Computed values

| crystal | case | theory | remark | result |
|---|---|---|---|---|
| Mo(110) with half a monolayer of O adsorbed at three-fold hollows in a (2×1) pattern | surface Mo atom (bonded to O and 10 Mo, and to F of the adsorbate; 1.1 Å below the adsorbate-free surface's top heavy atom; one of 2 alike) beside intact adsorbed WF6, surface coverage 0.89 nm⁻² | PBEsol ΔSCF on r2SCAN+rVV10 geometries | its lab check passed, but had no case like this | core-level Mo 3d5/2 binding energy (from the Fermi level, calibrated to one measured line) 228.08 eV; core-level Mo 3d5/2 binding-energy shift (relative to the substrate's own line) 0.19 eV |
| clean NiSi(010) surface (indexed in Pnma with b as the shortest axis) | Mo atom (in Cl3MoO; bonded to O and 3 Cl, and to Si of the surface) of reacted MoOCl4 (split into Cl3MoO (on Ni and Si) and Cl (on Si)), surface coverage 0.89 nm⁻² | RPBE ΔSCF on r2SCAN+rVV10 geometries | its lab check passed, but had no case like this; the thin slab distorts; the surface is metastable, as it has a lower form; its calibration, in a metal, may not carry over; other products may be lower; less sure for a transition metal in a compound | core-level Mo 3d5/2 binding energy (from the Fermi level, calibrated to one measured line) 228.48 eV |